Computed values

Task: estimate the LC-ωPBE-D3(BJ)/SMD//B3LYP-D4 result for the reaction Al(OH)2(H2O)-OAl(OH)2(H2O) + CH3COOH (aq, Al-O cleavage, Al2O3 cluster model) (3 further explicit waters, etchant at 1 mol/L, a path on which the metal first binds the new group) (remark: this method missed its lab check; includes the metal's uptake of water; the metal may hold too few waters; forms with a further bridge, which can be much lower, were left out).
Answer: reactant-complex free energy at 25 °C, referenced to the free reactants -22.5 kJ/mol, first transition-state free energy referenced to the reactants at infinite separation (aluminum–oxygen bond formation, 25 °C) -0.3 kJ/mol, free energy at 25 °C of the intermediate with the bond unbroken and a new non-aqua ligand on the metal centre, relative to the isolated reactants -41.2 kJ/mol, G(TS2) − G(separated reactants) for the Al–O bond-breaking step at 25 °C 14.1 kJ/mol and G_rel of the product complex (25 °C, reference: infinitely separated reactants) -23.9 kJ/mol

Q: What does PBE0-D3(BJ)/SMD//B3LYP-D4 give for the aqueous cleavage of the Ti-N bond of Ti(NH2)3-NHTi(NH2)3 (a cluster model of a nitrogen-rich nitride of Ti) by HO2⁻ (keeping its O-O bond) (3 further explicit waters, etchant at 1 mol/L, a path on which the metal first binds the new group) (remark: this method missed its lab check; includes the metal's uptake of water; the metal may hold too few waters; forms with a further bridge, which can be much lower, were left out)?
A: The reactant-complex free energy at 25 °C, referenced to the free reactants is -275.9 kJ/mol, the Gibbs energy of activation for TS1 measured from the separated reactants (Ti-O formation and H transfer, 25 °C) is -277.9 kJ/mol, the Gibbs energy change at 25 °C from the separated reactants to the first intermediate (bond uncleaved, metal bearing a new group other than water) is -279.1 kJ/mol, the Gibbs free energy of the second intermediate (bond intact, new non-water ligand on the metal) relative to the separated reactants at 25 °C is -310.5 kJ/mol, the Gibbs free energy change at 25 °C from the isolated reactants to the third transition state (transfer of hydrogen) is -311.1 kJ/mol and the Gibbs energy ΔG at 25 °C of the third intermediate referenced to the separated reactants (uncleaved bond, new ligand other than water at the metal centre) is -326.2 kJ/mol.

Task: estimate the ωB97M-V/SMD//B3LYP-D4 result for the aqueous cleavage of the Si-O bond of Si(CH=CH2)(CH3)2-OSiH3 (a cluster model of a silylated oxide or low-k film) by water (3 further explicit waters, in pure water, direct path with no adduct) (remark: this method missed its lab check).
Answer: reactant-complex free energy at 25 °C, referenced to the free reactants 20.9 kJ/mol, free-energy barrier from the separated reactants for forming one Si–O bond and cleaving another Si–O bond with 4 hydrogen transfers at 25 °C 137.4 kJ/mol and G_rel of the product complex (25 °C, reference: infinitely separated reactants) 31.4 kJ/mol

Task: estimate the LC-ωPBE-D3(BJ)/SMD//B3LYP-D4 result for the aqueous cleavage of the Si-O bond of Si(OH)2F-OSiH3 (a cluster model of SiO2) by HF2⁻ (4 further explicit waters, etchant at 1 mol/L, associative path) (remark: this method missed its lab check).
Answer: reactant-complex free energy at 25 °C, referenced to the free reactants 12.1 kJ/mol, first transition-state free energy referenced to the reactants at infinite separation (silicon–fluorine bond formation, 25 °C) 31.2 kJ/mol, relative free energy ΔG of the adduct IM1 at 25 °C (separated reactants taken as zero) 8.4 kJ/mol, relative Gibbs energy of the adduct INT2 (25 °C, separated reactants as zero) 33.1 kJ/mol, G_rel of the 3rd TS (Si-O bond-breaking step, T = 25 °C, zero at isolated reactants) 37.2 kJ/mol and G_rel of the product complex (25 °C, reference: infinitely separated reactants) 2.5 kJ/mol

Task: estimate the ωB97M-V/SMD//B3LYP-D4 result for the aqueous-phase Si-H cleavage reaction between HF and the SiH(GeH3)(OH)-H cluster representing SiGe (3 further explicit waters, etchant at 1 mol/L, associative path) (remark: this method missed its lab check).
Answer: reactant-complex free energy at 25 °C, referenced to the free reactants 22.9 kJ/mol, free energy ΔG of the reaction intermediate referenced to infinitely separated reactants (adduct, 25 °C) 55.2 kJ/mol, ΔG(TS2, Si–H cleavage + H transfer) vs. separated reactants at 25 °C 68.1 kJ/mol and G_rel of the product complex (25 °C, reference: infinitely separated reactants) -73.1 kJ/mol

Q: What does ωB97M-V/SMD//B3LYP-D4 give for the aqueous cleavage of the Si-C bond of Si(OH)-CH2 at a corner of the cage Si4(CH2)6, whose other corners bear H (a cluster model of SiC) by acid hydrolysis with H3O⁺ (3 further explicit waters, etchant at 1 mol/L, dissociative path) (remark: this method missed its lab check; probably too high, as the hydronium must stay beside the bond)?
A: The reactant-complex free energy at 25 °C, referenced to the free reactants is 29.3 kJ/mol, the Gibbs energy of the first transition state relative to the separated reactants (Si-C breaks and 3 H transfers, 25 °C) is 157.9 kJ/mol, the free energy of the bond-cleaved intermediate (no replacement group bound) with respect to the isolated reactants at 25 °C is 71.6 kJ/mol and the G_rel of the product complex (25 °C, reference: infinitely separated reactants) is -37.8 kJ/mol.

Task: estimate the ωB97M-V/C-PCM//B3LYP-D4 result for the cleavage of the Al–N bond by aqueous F⁻ in the Al(NH2)2(NH3)-NHAl(NH2)2(NH3) cluster model of AlN (3 further explicit waters, etchant at 1 mol/L, a path on which the metal first binds the new group) (remark: this method missed its lab check; includes the metal's uptake of water; the metal may hold too few waters; forms with a further bridge, which can be much lower, were left out).
Answer: reactant-complex free energy at 25 °C, referenced to the free reactants -107.6 kJ/mol, first transition-state free energy referenced to the reactants at infinite separation (aluminum–fluorine bond formation, 25 °C) -40.6 kJ/mol, Gibbs energy change at 25 °C from the separated reactants to the first intermediate (bond uncleaved, metal bearing a new group other than water) -102.2 kJ/mol, Gibbs free energy change from the isolated reactants to the second transition state (hydrogen transfer) at 25 °C -60.1 kJ/mol, Gibbs free energy of the second intermediate (bond intact, new non-water ligand on the metal) relative to the separated reactants at 25 °C -84.1 kJ/mol and G_rel of the 3rd TS (Al-N bond-breaking step, T = 25 °C, zero at isolated reactants) -58.3 kJ/mol

Q: What does r²SCAN-D4/SMD//B3LYP-D4 give for the hydrolysis of the Si–C bond of Si(CH3)(OH)2-CH3 (a low-k organosilicate cluster model) in aqueous solution (3 further explicit waters, in pure water, dissociative path) (remark: this method missed its lab check)?
A: The reactant-complex free energy at 25 °C, referenced to the free reactants is 6.5 kJ/mol, the Gibbs energy of the first transition state relative to the separated reactants (Si-C breaks and 3 H transfers, 25 °C) is 175.2 kJ/mol, the free energy of the bond-cleaved intermediate (no replacement group bound) with respect to the isolated reactants at 25 °C is 100.2 kJ/mol and the G_rel of the product complex (25 °C, reference: infinitely separated reactants) is -87.7 kJ/mol.

Q: What does LC-ωPBE-D3(BJ)/SMD//B3LYP-D4 give for Si-N bond breaking by acid hydrolysis (H3O⁺ in water, Si3N4 cluster model SiF3-NHSiH3) (1 further explicit water, etchant at 1 mol/L, associative path) (remark: this method missed its lab check; with so few waters the separated reactants lie too high, so the etchant seems too reactive)?
A: The reactant-complex free energy at 25 °C, referenced to the free reactants is 30.7 kJ/mol, the first transition-state free energy referenced to the reactants at infinite separation (silicon–oxygen bond formation, 25 °C) is 56.7 kJ/mol, the relative free energy ΔG of the adduct IM1 at 25 °C (separated reactants taken as zero) is 7.4 kJ/mol, the Gibbs free energy change from the isolated reactants to the second transition state (hydrogen transfer) at 25 °C is 26.9 kJ/mol, the relative Gibbs energy of the adduct INT2 (25 °C, separated reactants as zero) is 11.8 kJ/mol and the free energy of TS3 with respect to the isolated reactants at 25 °C for Si–N bond cleavage with 2 hydrogen transfers is 48.3 kJ/mol.

Task: estimate the ωB97M-V/C-PCM//B3LYP-D4 result for the aqueous-phase Ge–Ge cleavage reaction of GeH2(GeH3)-GeH3 (a cluster model for Ge) with F⁻ (4 further explicit waters, etchant at 1 mol/L, direct path with no adduct) (remark: this method missed its lab check).
Answer: reactant-complex free energy at 25 °C, referenced to the free reactants 37.9 kJ/mol, relative free energy of intermediate 1 from the separated reactants, bond broken and center carrying a new group, 25 °C 129.6 kJ/mol, ΔG of the second intermediate vs. separated reactants (bond broken, new group bound to the center, 25 °C) 124.7 kJ/mol, Gibbs free energy change at 25 °C from the isolated reactants to the third transition state (transfer of hydrogen) 144.6 kJ/mol and G_rel of the product complex (25 °C, reference: infinitely separated reactants) 60.5 kJ/mol

Q: What does r²SCAN-D4/SMD//B3LYP-D4 give for the aqueous oxidation of the Si-Si bond of SiH2(NH2)-SiH3 (a cluster model of silicon-rich nitride) by H2O2 (3 further explicit waters, etchant at 1 mol/L, multistep oxidation) (remark: this method missed its lab check)?
A: The reactant-complex free energy at 25 °C, referenced to the free reactants is 14.2 kJ/mol, the free energy of INT1 (bond still intact) relative to isolated reactants at 25 °C is 41.3 kJ/mol, the G(TS2) − G(separated reactants), Si–O forming, Si–O breaking, 25 °C is 53.1 kJ/mol, the relative Gibbs energy of the adduct INT2 (25 °C, separated reactants as zero) is -21.6 kJ/mol, the Gibbs energy of the third transition state relative to the separated reactants (2 Si-O bonds form, Si-Si breaks and O-O breaks, 25 °C) is 0.0 kJ/mol and the G_rel of the product complex (25 °C, reference: infinitely separated reactants) is -538.1 kJ/mol.

Task: estimate the ωB97M-V/SMD//B3LYP-D4 result for the cleavage of the Ge-H bond in GeH(GeH3)2-H (Ge cluster model) by aqueous NH2O⁻ (3 further explicit waters, etchant at 1 mol/L, associative path) (remark: this method missed its lab check).
Answer: reactant-complex free energy at 25 °C, referenced to the free reactants 21.7 kJ/mol, free energy ΔG of the reaction intermediate referenced to infinitely separated reactants (adduct, 25 °C) 65.3 kJ/mol, Gibbs energy ΔG of the second TS (germanium–hydrogen bond cleavage and 2 hydrogen transfers) relative to the separate reactants at 25 °C 121.2 kJ/mol and G_rel of the product complex (25 °C, reference: infinitely separated reactants) 25.1 kJ/mol

Task: estimate the ωB97M-V/C-PCM//B3LYP-D4 result for Si-O bond scission in Si(CH3)2(OH)-OSi(OH)3 (low-k OSG cluster model) by aqueous HF in the presence of HCl (3 further explicit waters, etchant at 1 mol/L, its parts already together, associative path) (remark: this method missed its lab check).
Answer: reactant-complex free energy at 25 °C, referenced to the free reactants 0.1 kJ/mol, ΔG(separated reactants → TS1) for Si-F formation with 2 H transfers at 25 °C 36.3 kJ/mol, free energy ΔG of the reaction intermediate referenced to infinitely separated reactants (adduct, 25 °C) 36.6 kJ/mol, ΔG(TS2, Si–O cleavage + 2 H transfers) vs. separated reactants at 25 °C 55.0 kJ/mol and G_rel of the product complex (25 °C, reference: infinitely separated reactants) -10.4 kJ/mol

Q: What does ωB97M-V/C-PCM//B3LYP-D4 give for the aqueous oxidation of the Si-Ge bond of SiH2(GeH3)-GeH3 (a cluster model of SiGe) by Br2 (3 further explicit waters, etchant at 1 mol/L, one-step oxidation) (remark: this method missed its lab check)?
A: The reactant-complex free energy at 25 °C, referenced to the free reactants is 63.5 kJ/mol, the Gibbs energy of the transition state relative to the separated reactants (Si-O forms, Ge-Br forms, Si-Ge breaks, Br-Br breaks and H transfer, 25 °C) is 123.2 kJ/mol and the G_rel of the product complex (25 °C, reference: infinitely separated reactants) is -237.5 kJ/mol.

Task: estimate the ωB97M-V/C-PCM//B3LYP-D4 result for the aqueous cleavage of the Sn-O bond of Sn(OH)3-OGa(OH)2(H2O) (a cluster model of an oxide of In, Ga, Zn or Sn, such as IGZO or ITO) by HF (3 further explicit waters, etchant at 1 mol/L, a path on which the metal first binds the new group) (remark: this method missed its lab check; includes the metal's uptake of water; the metal may hold too few waters; forms with a further bridge, which can be much lower, were left out).
Answer: reactant-complex free energy at 25 °C, referenced to the free reactants -80.4 kJ/mol, Gibbs energy of activation for TS1 measured from the separated reactants (Sn-F formation and H transfer, 25 °C) -50.2 kJ/mol, free energy at 25 °C of the intermediate with the bond unbroken and a new non-aqua ligand on the metal centre, relative to the isolated reactants -114.6 kJ/mol and ΔG_TS2 (Sn-O breaking + H transfer, T = 25 °C, relative to the free reactants) -54.7 kJ/mol

Task: estimate the ωB97M-V/SMD//B3LYP-D4 result for the aqueous cleavage of the Si-N bond of Si(OH)3-NH2 (a cluster model of silicon nitride) by HF (no further explicit waters, etchant at 1 mol/L, associative path) (remark: this method missed its lab check).
Answer: reactant-complex free energy at 25 °C, referenced to the free reactants 1.5 kJ/mol, first transition-state free energy referenced to the reactants at infinite separation (silicon–fluorine bond formation, 25 °C) 16.9 kJ/mol, free energy ΔG of the reaction intermediate referenced to infinitely separated reactants (adduct, 25 °C) -74.4 kJ/mol, G(TS2) − G(separated reactants) for the Si–N bond-breaking step at 25 °C -54.7 kJ/mol and G_rel of the product complex (25 °C, reference: infinitely separated reactants) -66.8 kJ/mol

Q: What does DLPNO-CCSD(T)/CBS//B3LYP-D4 plus ωB97M-V/SMD solvation give for the wet-etch step in which OH⁻ breaks the Ge-O bond of Ge(OH)3-OH in water (3 further explicit waters, etchant at 1 mol/L, associative path) (remark: this method missed its lab check)?
A: The reactant-complex free energy at 25 °C, referenced to the free reactants is -7.2 kJ/mol, the Gibbs energy of activation for TS1 measured from the separated reactants (Ge-O formation and H transfer, 25 °C) is 34.8 kJ/mol, the free energy ΔG of the reaction intermediate referenced to infinitely separated reactants (adduct, 25 °C) is -4.4 kJ/mol, the ΔG(TS2, Ge–O cleavage + 2 H transfers) vs. separated reactants at 25 °C is 35.1 kJ/mol and the G_rel of the product complex (25 °C, reference: infinitely separated reactants) is -6.9 kJ/mol.

Q: What does ωB97M-V/SMD//B3LYP-D4 give for the wet-etch step in which HF in water breaks the Si-C bond of the SiC or SiCO model cluster SiF3-C(SiH3)3 (3 further explicit waters, etchant at 1 mol/L, associative path) (remark: this method missed its lab check)?
A: The reactant-complex free energy at 25 °C, referenced to the free reactants is 29.0 kJ/mol, the Gibbs energy of activation for TS1 measured from the separated reactants (Si-F formation and H transfer, 25 °C) is 33.2 kJ/mol, the free energy ΔG of the reaction intermediate referenced to infinitely separated reactants (adduct, 25 °C) is 8.3 kJ/mol, the ΔG‡(TS2) with respect to the separated reactants for Si–C scission with H transfer at 25 °C is 130.1 kJ/mol and the G_rel of the product complex (25 °C, reference: infinitely separated reactants) is -62.9 kJ/mol.

Q: What does ωB97M-V/C-PCM//B3LYP-D4 give for acidic Ge–O hydrolysis (cluster: Ge(OGeH3)(OH)2-OGeH3, model for: GeO2, etchant: aq. H3O⁺) (3 further explicit waters, etchant at 1 mol/L, associative path) (remark: this method missed its lab check; probably too high, as the hydronium must stay beside the bond)?
A: The reactant-complex free energy at 25 °C, referenced to the free reactants is 31.5 kJ/mol, the Gibbs energy of activation for TS1 measured from the separated reactants (Ge-O formation and H transfer, 25 °C) is 39.4 kJ/mol, the relative free energy ΔG of the adduct IM1 at 25 °C (separated reactants taken as zero) is 36.2 kJ/mol, the relative Gibbs energy of the adduct INT2 (25 °C, separated reactants as zero) is 50.1 kJ/mol, the G_rel of the 3rd TS (Ge-O bond-breaking step, T = 25 °C, zero at isolated reactants) is 52.5 kJ/mol and the G_rel of the product complex (25 °C, reference: infinitely separated reactants) is 36.7 kJ/mol.

Q: What does PBE0-D3(BJ)/SMD//B3LYP-D4 give for the Ge(OH)3-GeH3 germanium cluster model with its Ge-Ge bond oxidized by H2O2 and HF in aqueous solution (3 further explicit waters, etchant at 1 mol/L, its parts already together, multistep oxidation) (remark: this method missed its lab check)?
A: The reactant-complex free energy at 25 °C, referenced to the free reactants is 11.1 kJ/mol, the relative Gibbs energy of transition state 1 with respect to the separated reactants, Ge-O bond forming, Ge-Ge bond breaking and 2 H transfers, at 25 °C is 84.6 kJ/mol, the free energy of the bond-cleaved intermediate (no replacement group bound) with respect to the isolated reactants at 25 °C is 60.3 kJ/mol, the Gibbs energy of the second transition state relative to the separated reactants (Ge-O forms, O-O breaks and 3 H transfers, 25 °C) is 122.9 kJ/mol and the G_rel of the product complex (25 °C, reference: infinitely separated reactants) is -349.0 kJ/mol.

Task: estimate the ωB97M-V/C-PCM//B3LYP-D4 result for the aqueous cleavage of the Si-O bond of SiH3-OH by water (helped by H3PO4) (3 further explicit waters, etchant at 1 mol/L, associative path) (remark: this method missed its lab check).
Answer: reactant-complex free energy at 25 °C, referenced to the free reactants 15.8 kJ/mol, free energy ΔG of the reaction intermediate referenced to infinitely separated reactants (adduct, 25 °C) 59.1 kJ/mol and G_rel of the product complex (25 °C, reference: infinitely separated reactants) 20.9 kJ/mol

Task: estimate the ωB97M-V/SMD//B3LYP-D4 result for two-HF cleavage of the B-O bond of the BSG cluster BF2-OSi(OH)3, aqueous phase (3 further explicit waters, etchant at 1 mol/L, its parts already together, associative path) (remark: this method missed its lab check).
Answer: reactant-complex free energy at 25 °C, referenced to the free reactants 16.5 kJ/mol, ΔG(separated reactants → TS1) for B-F formation with 3 H transfers at 25 °C 16.6 kJ/mol, relative free energy ΔG of the adduct IM1 at 25 °C (separated reactants taken as zero) -36.1 kJ/mol, relative Gibbs energy of the adduct INT2 (25 °C, separated reactants as zero) -24.1 kJ/mol and G_rel of the product complex (25 °C, reference: infinitely separated reactants) -59.9 kJ/mol

Q: What does PBE0-D3(BJ)/SMD//B3LYP-D4 give for aqueous HF2⁻-induced Si–Si bond cleavage in Si(OH)3–SiH2CH3, a cluster model for Si:C (3 further explicit waters, etchant at 1 mol/L, associative path) (remark: this method missed its lab check)?
A: The reactant-complex free energy at 25 °C, referenced to the free reactants is 8.5 kJ/mol, the Gibbs energy of activation for TS1 measured from the separated reactants (Si-F formation and H transfer, 25 °C) is 59.4 kJ/mol, the free energy ΔG of the reaction intermediate referenced to infinitely separated reactants (adduct, 25 °C) is 33.0 kJ/mol, the Gibbs free energy of TS2 (Si–Si cleavage and H transfer) relative to the separated reactants at 25 °C is 88.4 kJ/mol and the G_rel of the product complex (25 °C, reference: infinitely separated reactants) is -92.4 kJ/mol.

Task: estimate the ωB97M-V/C-PCM//B3LYP-D4 result for the aqueous cleavage of the W-O bond of WO2(OH)-OWO2OH (a cluster model of WO3) by H3PO4 (2 further explicit waters, etchant at 1 mol/L, a path on which the metal first binds the new group) (remark: this method missed its lab check; includes the metal's uptake of water; the metal may hold too few waters; forms with a further bridge, which can be much lower, were left out).
Answer: reactant-complex free energy at 25 °C, referenced to the free reactants -53.1 kJ/mol, first transition-state free energy referenced to the reactants at infinite separation (tungsten–oxygen bond formation, 25 °C) -64.4 kJ/mol, free energy at 25 °C of the intermediate with the bond unbroken and a new non-aqua ligand on the metal centre, relative to the isolated reactants -60.9 kJ/mol, G(TS2) − G(separated reactants) for the W–O bond-breaking step at 25 °C -17.4 kJ/mol and G_rel of the product complex (25 °C, reference: infinitely separated reactants) -32.2 kJ/mol

Q: What does ωB97M-V/SMD//B3LYP-D4 give for the aqueous oxidation of the Si-Ge bond of SiH2(GeH3)-GeH3 (a cluster model of SiGe) by H2O2 (2 further explicit waters, etchant at 1 mol/L, multistep oxidation) (remark: this method missed its lab check)?
A: The reactant-complex free energy at 25 °C, referenced to the free reactants is 26.1 kJ/mol, the ΔG(separated reactants → TS1) for Si-O formation with 2 H transfers at 25 °C is 117.5 kJ/mol, the free energy ΔG of the reaction intermediate referenced to infinitely separated reactants (adduct, 25 °C) is 117.4 kJ/mol, the Gibbs free energy of TS2 (Ge–O bond formation, Si–Ge and O–O bond cleavage, H transfer) relative to the separated reactants at 25 °C is 129.9 kJ/mol and the G_rel of the product complex (25 °C, reference: infinitely separated reactants) is -400.9 kJ/mol.

Q: What does ωB97M-V/SMD//B3LYP-D4 give for Si-O bond breaking by HF + H3O⁺ (aqueous, SiO_xN_y cluster model Si(OH)3-OSi(NH2)3) (3 further explicit waters, etchant at 1 mol/L, its parts already together, associative path) (remark: this method missed its lab check)?
A: The reactant-complex free energy at 25 °C, referenced to the free reactants is -35.0 kJ/mol, the first transition-state free energy referenced to the reactants at infinite separation (silicon–fluorine bond formation, 25 °C) is -5.1 kJ/mol, the free energy ΔG of the reaction intermediate referenced to infinitely separated reactants (adduct, 25 °C) is -37.3 kJ/mol, the ΔG_TS2 (Si-O breaking + H transfer, T = 25 °C, relative to the free reactants) is -12.0 kJ/mol and the G_rel of the product complex (25 °C, reference: infinitely separated reactants) is -48.0 kJ/mol.

Task: estimate the ωB97M-V/C-PCM//B3LYP-D4 result for the Ge(GeH3)3-GeH3 + ClO⁻ reaction (aqueous Ge-Ge oxidation, cluster model of Ge) (3 further explicit waters, etchant at 1 mol/L, one-step oxidation) (remark: this method missed its lab check).
Answer: reactant-complex free energy at 25 °C, referenced to the free reactants 40.5 kJ/mol, Gibbs energy of the transition state relative to the separated reactants (2 Ge-O bonds form, Ge-Ge breaks and O-Cl breaks, 25 °C) 114.7 kJ/mol and G_rel of the product complex (25 °C, reference: infinitely separated reactants) -284.7 kJ/mol

Task: estimate the LC-ωPBE-D3(BJ)/SMD//B3LYP-D4 result for HO2⁻ oxidation of the Si–H bond in SiH(NH2)2-H in water (cluster model of H-rich nitride or polysilazane) (3 further explicit waters, etchant at 1 mol/L, multistep oxidation) (remark: this method missed its lab check).
Answer: reactant-complex free energy at 25 °C, referenced to the free reactants 16.3 kJ/mol, Gibbs energy of activation for TS1 measured from the separated reactants (Si-O formation and H transfer, 25 °C) 39.1 kJ/mol, relative free energy ΔG of the adduct IM1 at 25 °C (separated reactants taken as zero) 23.3 kJ/mol, Gibbs free energy change from the isolated reactants to the second transition state (hydrogen transfer) at 25 °C 27.0 kJ/mol, relative Gibbs energy of the adduct INT2 (25 °C, separated reactants as zero) -4.7 kJ/mol and Gibbs energy ΔG at 25 °C of the third TS referenced to the separated reactants (Si–O bond formation accompanied by 2 hydrogen transfers) 59.5 kJ/mol

Task: estimate the LC-ωPBE-D3(BJ)/SMD//B3LYP-D4 result for cleavage of Hf–O in Hf(OH)3–OZr(OH)3 by H2O2 (aq., O–O intact), doped or mixed HfO2 cluster model (3 further explicit waters, etchant at 1 mol/L, a path on which the metal first binds the new group) (remark: this method missed its lab check; includes the metal's uptake of water; the metal may hold too few waters; forms with a further bridge, which can be much lower, were left out).
Answer: reactant-complex free energy at 25 °C, referenced to the free reactants -73.4 kJ/mol, first transition-state free energy referenced to the reactants at infinite separation (hafnium–oxygen bond formation, 25 °C) -54.8 kJ/mol, Gibbs energy change at 25 °C from the separated reactants to the first intermediate (bond uncleaved, metal bearing a new group other than water) -86.1 kJ/mol, Gibbs free energy of the second intermediate (bond intact, new non-water ligand on the metal) relative to the separated reactants at 25 °C -105.1 kJ/mol and Gibbs energy ΔG at 25 °C of the third intermediate referenced to the separated reactants (uncleaved bond, new ligand other than water at the metal centre) -103.2 kJ/mol

Task: estimate the ωB97M-V/C-PCM//B3LYP-D4 result for the breaking of the Si-N bond in a cluster model of SiCN, Si(CH3)2(NH2)-NHSiH3, on reaction with H2PO4⁻ in the aqueous phase (3 further explicit waters, etchant at 1 mol/L, associative path) (remark: this method missed its lab check).
Answer: reactant-complex free energy at 25 °C, referenced to the free reactants 22.8 kJ/mol, first transition-state free energy referenced to the reactants at infinite separation (silicon–oxygen bond formation, 25 °C) 62.1 kJ/mol, relative free energy ΔG of the adduct IM1 at 25 °C (separated reactants taken as zero) 8.8 kJ/mol, Gibbs free energy change from the isolated reactants to the second transition state (hydrogen transfer) at 25 °C 26.6 kJ/mol, relative Gibbs energy of the adduct INT2 (25 °C, separated reactants as zero) 12.7 kJ/mol and G_rel of the 3rd TS (Si-N bond-breaking step, T = 25 °C, zero at isolated reactants) 22.4 kJ/mol

Q: What does DLPNO-CCSD(T)/CBS//B3LYP-D4 plus ωB97M-V/SMD solvation give for HF2⁻-induced cleavage of the Si-C bond of Si(OH)3-CH2F in water (cluster model of an as-deposited or plasma-treated low-k film) (3 further explicit waters, etchant at 1 mol/L, associative path) (remark: this method missed its lab check)?
A: The reactant-complex free energy at 25 °C, referenced to the free reactants is 10.9 kJ/mol, the Gibbs energy of activation for TS1 measured from the separated reactants (Si-F formation and H transfer, 25 °C) is 38.5 kJ/mol, the free energy ΔG of the reaction intermediate referenced to infinitely separated reactants (adduct, 25 °C) is 28.6 kJ/mol, the ΔG‡(TS2) with respect to the separated reactants for Si–C scission with H transfer at 25 °C is 135.0 kJ/mol and the G_rel of the product complex (25 °C, reference: infinitely separated reactants) is -115.8 kJ/mol.

Q: What does ωB97M-V/SMD//B3LYP-D4 give for the aqueous cleavage of the Si-N bond of Si(CH3)(OH)2-NHSiH3 (a cluster model of SiCN) by H2F3⁻ (3 further explicit waters, etchant at 1 mol/L, associative path) (remark: this method missed its lab check)?
A: The reactant-complex free energy at 25 °C, referenced to the free reactants is 13.9 kJ/mol, the first transition-state free energy referenced to the reactants at infinite separation (silicon–fluorine bond formation, 25 °C) is 51.9 kJ/mol, the free energy ΔG of the reaction intermediate referenced to infinitely separated reactants (adduct, 25 °C) is 2.4 kJ/mol and the G_rel of the product complex (25 °C, reference: infinitely separated reactants) is -31.6 kJ/mol.